r²SCAN run on chalcopyrite As2SnZn (110), film 10.3 angstroms in thickness finished: surface formation energy = 0.67 J/m²
GGA-PBE run on TaGa2Al (I-4m2), (100) surface, 3.8 Å film (remark: doubtful: it includes the strain energy of another functional's geometry) finished: surface formation energy = 1.79 J/m²
LDA run on Al4CuRh (100) (#97), film 12.0 angstroms in thickness (remark: doubtful: it includes the strain energy of another functional's geometry) finished: surface formation energy = 1.78 J/m²
GGA-PBEsol run on BrHSr (100) (#129), film 12.5 angstroms in thickness finished: surface formation energy = 0.50 J/m²
GGA-PBEsol run on GeSiCSn (P3m1), (11-20) surface, 5.6 Å film finished: surface formation energy = 1.08 J/m²
RPBE run on omega-phase Ti (10-10), film 9.0 angstroms in thickness finished: surface formation energy = 1.92 J/m² [expt.: Ti (P63/mmc): mean surface energy = 1.7 J/m²]
GGA-PBEsol run on Ag2AlMg (110) (#225), film 9.2 angstroms in thickness (remark: doubtful: it includes the strain energy of another functional's geometry) finished: surface formation energy = 1.01 J/m²
r²SCAN run on HfTiS4 (Pc), (010) surface, 6.2 Å film (remark: doubtful: it includes the strain energy of another functional's geometry) finished: surface formation energy = 0.25 J/m²
PET-OMat-S (machine-learned potential) run on PdPtSi2 (100) (#31), film 7.1 angstroms in thickness finished: surface formation energy = 1.31 J/m²
PET-OMat-S (machine-learned potential) run on MnNb (10-10) (#166), film 6.0 angstroms in thickness finished: surface formation energy = 1.83 J/m²
PET-OMat-S (machine-learned potential) run on ordered AlP0.2As0.6Sb0.2 (11-20) (#160), film 4.0 angstroms in thickness finished: surface formation energy = 0.53 J/m²
PET-OMat-S+D3(BJ) (machine-learned potential) run on wurtzite CdTe (10-10) (#186), film 7.9 angstroms in thickness finished: surface formation energy = 0.32 J/m²
SevenNet-0 (machine-learned potential) run on ZrVMnOs (F-43m), (110) surface, 4.4 Å film finished: surface formation energy = 1.50 J/m²
PET-OMat-S (machine-learned potential) run on MnP-type PtGe (Pnma), (100) surface, 11.6 Å film finished: surface formation energy = 1.13 J/m²
MEAM (force field) run on Co2Cr (110) (#139), film 10.4 angstroms in thickness finished: surface formation energy = 1.93 J/m²
GGA-PBE run on Al2CoNi (100) (#51), film 6.1 angstroms in thickness (remark: doubtful: it includes the strain energy of another functional's geometry) finished: surface formation energy = 1.75 J/m²
PET-OMat-S (machine-learned potential) run on ZB AsGa (110), film 12.2 angstroms in thickness finished: surface formation energy = 0.55 J/m² [expt.: surface energy = 0.86 J/m² (zinc-blende, (110) face)]
MACE-MPA-0 (machine-learned potential) run on ordered Mg0.6Zn0.4O (100) (#12), film 13.0 angstroms in thickness finished: surface formation energy = 2.20 J/m²
LDA run on MnP-type PdGe (Pnma), (001) surface, 9.5 Å film (remark: doubtful: it includes the strain energy of another functional's geometry) finished: surface formation energy = 1.55 J/m²
GGA-PBEsol run on rutile O2V (100) (#136), film 11.5 angstroms in thickness (remark: doubtful: it includes the strain energy of another functional's geometry) finished: surface formation energy = 0.82 J/m²
CHGNet 0.3.0 (machine-learned potential) run on CrF2 (001) (#14), film 4.7 angstroms in thickness finished: surface formation energy = 0.49 J/m²
AM05 run on Mo2Ta (110) (#69), film 5.3 angstroms in thickness (remark: doubtful: it includes the strain energy of another functional's geometry) finished: surface formation energy = 3.42 J/m²
GGA-PBE run on ordered Zr0.2Ti0.8N (001) (#87), film 4.3 angstroms in thickness finished: surface formation energy = 1.26 J/m²
rSCAN run on ordered Sb2Se1.5Te1.5 (010) (#12), film 8.3 angstroms in thickness (remark: doubtful: it includes the strain energy of another functional's geometry) finished: surface formation energy = 0.17 J/m²
LAK run on C40 CrSi2 (0001), film 8.4 angstroms in thickness (remark: doubtful: it includes the strain energy of another functional's geometry) finished: surface formation energy = 1.92 J/m²
optB88-vdW run on Al2O7Si2 (001) (#15), film 13.2 angstroms in thickness (remark: doubtful: it includes the strain energy of another functional's geometry) finished: surface formation energy = 1.66 J/m²
GGA-PBE run on Pd (001) (#225), film 15.5 angstroms in thickness (remark: doubtful: it includes the strain energy of another functional's geometry) finished: surface formation energy = 1.49 J/m² [expt.: Pd (fcc, Fm-3m): mean surface energy = 2.1 J/m²]
MACE-MPA-0 (machine-learned potential) run on Cu2NiSn (100) (#40), film 4.3 angstroms in thickness finished: surface formation energy = 0.92 J/m²
PET-OMat-S (machine-learned potential) run on ordered W0.25Mo0.75N (11-20) (#187), film 4.3 angstroms in thickness finished: surface formation energy = 2.23 J/m²
GGA-PBEsol run on CoFe3NiPd (010) (#8), film 5.4 angstroms in thickness finished: surface formation energy = 2.54 J/m²
GGA-PBEsol run on B4N3P (P3m1), (11-20) surface, 6.7 Å film finished: surface formation energy = 0.48 J/m²
RPBE run on BaS2 (001) (#63), film 12.0 angstroms in thickness (remark: doubtful: it includes the strain energy of another functional's geometry) finished: surface formation energy = 0.24 J/m²